Calculated properties

According to MS2, rhombohedral Ti<sub>2</sub>VTa<sub>2</sub>C<sub>5</sub> [R-3m, No. 166] (under biaxial strain of +1.5% in the (0001) plane) has a theoretical band gap of 0.0 eV. At the PBE0@PBE level, Zn4SSeTe2 [Pm] shows a theoretical band gap of 1.9 eV. According to PBE, rhombohedral FeCoSi<sub>4</sub> [R-3m, No. 166] (under biaxial strain of -1.2% in the (0001) plane) has a theoretical band gap of 0.0 eV. Measurements on unstrained BaZrO3 (cubic perovskite, Pm-3m) find a band gap of 5.3 eV. According to LAK, cubic perovskite barium zirconium oxide (under biaxial strain of -1% in the (111) plane) has a theoretical band gap of 3.8 eV. Experimentally, unstrained ZnS (sphalerite, F-43m) has a band gap of 3.6 eV (at Γ). According to MS2, sphalerite (zinc(II) sulfide) (under biaxial strain of -1% in the (111) plane) has a theoretical band gap of 2.5 eV. In experiments on unstrained La3TaO7 (orthorhombic weberite, Cmcm), the band gap is 4.6 eV. According to PBE, orthorhombic La<sub>3</sub>TaO<sub>7</sub> [Cmmm, No. 65] (under biaxial strain of +0.5% in the (001) plane) has a theoretical band gap of 3.5 eV. At the HSE03 level, monoclinic Li<sub>4</sub>ScNbN<sub>4</sub> [P2/m, No. 10] shows a theoretical band gap of 1.6 eV. At the LDA level, tetragonal AuGaSe<sub>2</sub> [I-42m, No. 121] shows a theoretical band gap of 0.0 eV.